When C₁₃H₁₂Cl₂N₂OZn (P1̄, No. 2) (at a pressure of 2 GPa) is calculated with r2SCAN+D3(BJ), the mean electron effective mass is 4.97 electron masses.
When C₁₈H₁₀Cl₂O₂S₂ (P1̄, No. 2) is calculated with rVV10 (remark: doubtful), the mean electron effective mass is 5.10 electron masses.
We ran r2SCAN+rVV10+SOC on GeCl₃F₃Si (C2/m, No. 12) (at a pressure of 2 GPa) and found that its mean electron effective mass is 0.75 electron masses.
We ran mBJ on Sr3V2O8 (R-3m) and found that its mean electron effective mass is 2.93 electron masses.
When LiNaAl₂Se₄ (I4̄2m, No. 121) is calculated with LDA, the mean electron effective mass is 0.21 electron masses.
We ran r²SCAN on Sc₅AgSe₈ (I4̄, No. 82) and found that its mean electron effective mass is 1.06 electron masses.
When CsK₂InBr₄ (I4/mmm, No. 139) (at a pressure of 1 GPa) is calculated with PBEsol, the mean electron effective mass is 0.44 electron masses.
When PtS (platinum monosulfide) (P4₂/m, No. 84) (+2.25% [100]/[001] shear strain) is calculated with GFN1-xTB (tight binding), the mean electron effective mass is 0.48 electron masses.
When Ge₄SSe₃ (Pm, No. 6) (+1% uniaxial strain parallel to [010]) is calculated with LDA (remark: doubtful: it relaxed to a cell whose proportions differ from the given one's by over 8%), the mean electron effective mass is 0.20 electron masses.
When beta-germanium(IV) nitride (+2.4% [11̄00]/[112̄0] shear strain) is calculated with PBEsol, the mean electron effective mass is 0.24 electron masses.
We ran mBJ on β-tin monoselenide (Cmcm, No. 63) (+2% uniaxial strain parallel to [001]) and found that its mean electron effective mass is 0.22 electron masses.
We ran HSE06+D3(BJ) on C20Cl14N4 (P-1) (at 3 GPa) and found that its mean electron effective mass is 1.67 electron masses.
We ran r²SCAN on hexagonal zinc telluride (P6₃mc, No. 186) (ε_biax = -2.4% in the (101̄0) plane) and found that its mean electron effective mass is 0.20 electron masses. As measured, unstrained ZnTe (phase not stated) has an electron mass of 0.122 m_e (3.5 K, cyclotron resonance).
When C₃Se₈ (P1̄, No. 2) is calculated with HSE06+D3, the mean electron effective mass is 1.95 electron masses.
We ran PBEsol on CdHfSiO₅ (C2/c, No. 15) and found that its mean electron effective mass is 0.41 electron masses.
We ran r²SCAN on a sheet of Sn2SeTe and found that its mean electron effective mass is 0.10 electron masses.
We ran HSE06+D3 on C₁₄H₂₄Si₂ (C2/m, No. 12) (remark: doubtful) and found that its mean electron effective mass is 2.32 electron masses.
When TiWO5 (Pmc21) is calculated with vdW-DF2, the mean electron effective mass is 0.96 electron masses.
When Li₃YAs₂ (P3̄m1, No. 164) is calculated with r2SCAN+SOC, the mean electron effective mass is 0.33 electron masses.
We ran PBEsol on KNaTa₂O₆ (Amm2, No. 38) (remark: doubtful) and found that its mean electron effective mass is 0.39 electron masses.
We ran SCAN on RbTaBr₆ (R3̄m, No. 166) and found that its mean electron effective mass is 2.17 electron masses.
When NaLaIn₂I₆ (R3, No. 146) is calculated with PBEsol (remark: doubtful), the mean electron effective mass is 3.94 electron masses.
When Zn₅In₂S₈ (I4̄m2, No. 119) is calculated with TM, the mean electron effective mass is 0.18 electron masses.
When SrMnF6 (P312) is calculated with PBEsol (remark: doubtful), the mean electron effective mass is 8.12 electron masses.
We ran PBEsol on Na₂AgTlF₆ (R3, No. 146) (at a pressure of 2.5 GPa) and found that its mean electron effective mass is 0.56 electron masses.
When Zr₃GeO₈ (I4̄2m, No. 121) (at a pressure of 3 GPa) is calculated with PBEsol, the mean electron effective mass is 1.21 electron masses.
We ran r²SCAN on Pb₂ScBiO₆ (R3̄, No. 148) (-0.75% uniaxial strain parallel to [0001]) and found that its mean electron effective mass is 0.55 electron masses.
We ran r2SCAN+D3(BJ) on InAlTeSe₂ (Cm, No. 8) and found that its mean electron effective mass is 0.19 electron masses.
When GaAlN2 (Cm) is calculated with LDA, the mean electron effective mass is 0.25 electron masses.
When PbIn₂SnO₆ (R3̄, No. 148) (at a pressure of 3 GPa) is calculated with PBEsol, the mean electron effective mass is 0.28 electron masses.
When C₃H₉In (P4₂/n, No. 86) (at a pressure of 4.5 GPa) is calculated with LDA, the mean electron effective mass is 0.82 electron masses.
When Ba₄SnF₁₀ (I4/m, No. 87) is calculated with HSE06, the mean electron effective mass is 1.15 electron masses.